DFT results

Bi<sub>1.833</sub>Eu<sub>0.167</sub>Te<sub>3</sub> [R-3m], disordered solid solution
functional: r²SCAN+rVV10
mean atomic volume: 35.0 Å³/atom

Ca<sub>3</sub>BN<sub>3</sub> [P4/mmm], boron-on-nitrogen antisite defect, site 2g at 0 0 0.33, in the growth that favours it most
functional: r²SCAN with HSE06 band edges
remark: further charges may be stable
ΔH<sub>f</sub> (E<sub>F</sub> = E<sub>VBM</sub> + E<sub>g</sub>/2): 2.36 eV

Cu4SnP10 [R3m], Cu migration by the vacancy mechanism, charge: 1, path: the easiest that leads in all three directions
functional: r²SCAN on a learned potential's paths
activation energy for migration in all three dimensions: 2.40 eV

(0001)-oriented La<sub>2</sub>TeS<sub>2</sub> surface [P-3m1], top layer S, then La, from the bulk band edges
functional: r²SCAN+rVV10
E<sub>vac</sub> − E<sub>VBM</sub>: 5.87 eV

hcp Mg [P63/mmc], neutral Mg vacancy, Mg-rich
functional: r2SCAN
energy of formation: 0.96 eV
observed: Mg (hcp, P63/mmc): vacancy formation energy 0.79 eV (one of two values listed)

cubic BAs, beryllium incorporated on the boron sublattice next to silicon incorporated on the boron sublattice
functional: HSE06
μ<sub>spin</sub>(q = 0): 0 μB

Hf7ZrO16 [P1], O vacancy, site 1a at 0.19 0.55 0.4, in the growth that favours it most
functional: r²SCAN with HSE06 band edges
remark: further charges may be stable
charge-state +2 formation energy (E<sub>F</sub> at the VB maximum): -6.25 eV
charge-state +1 formation energy (E<sub>F</sub> at the VB maximum): -2.73 eV
charge-state 0 formation energy (E<sub>F</sub> at the VB maximum): 1.32 eV

monoclinic HfO2 [P21/c], Al on Hf's site next to Mg on Hf's site
functional: HSE06
pair binding energy (Fermi level in the middle of the gap, positive if bound): -0.18 eV
pair binding energy (Fermi level at the conduction band minimum, positive if bound): -0.18 eV